Simulation summary

Crystal, Symmetry, experiment, Theory, Remark, Enthalpy of formation [eV/atom]
TiTa₃C₄, Pmmm, -, optB86b-vdW, doubtful: it includes the strain energy of another functional's geometry, -0.80
Pr₂Mn₃CoGe₄, P-4m2, -, DFT-PBE, -, -0.47
KLuTi₂O₆, Amm2, -, DFT-r2SCAN, -, -3.24
InGaPSb, Pmm2, -, DFT (LDA), doubtful: it includes the strain energy of another functional's geometry, -0.12
cooperite (platinous sulfide), -, formation enthalpy = -19.7 kcal/mol (298 K), DFT (LDA), doubtful: it includes the strain energy of another functional's geometry, -0.53
Co₃Cu₃Sn₂, R-3m, -, DFT-PBE, -, 0.11
AgCuBr₂, P-4m2, -, r²SCAN+D3(BJ), doubtful: it includes the strain energy of another functional's geometry, -0.39
Si2C, P3m1, -, DFT (LDA), doubtful: it includes the strain energy of another functional's geometry, 0.10
Na2PdI6, I4/mmm, -, MS2, doubtful: it includes the strain energy of another functional's geometry, -0.71
Sb2Se3, P21/m, "Sb2Se3 (Pnma): formation enthalpy = -30.5 kcal/mol (298 K, high-temperature calorimetry)", DFT-r2SCAN, -, -0.25
SnSiO₄, P-42₁m, -, DFT-PBEsol, doubtful: it includes the strain energy of another functional's geometry, -2.14
Cs4Co2O5, C2/c, -, PBE+U, -, -1.50
CdSiF₆, P4/mmm, -, rev-vdW-DF2, -, -2.40
Sn₃Ge₃P₈, R3, -, revPBE+D3(BJ), -, 0.18
PdAuSn₈, C222, -, r²SCAN+rVV10, doubtful: it includes the strain energy of another functional's geometry, -0.10
Nb₃VSe₈, P3m1, -, DFT-r2SCAN, doubtful: it includes the strain energy of another functional's geometry, -0.92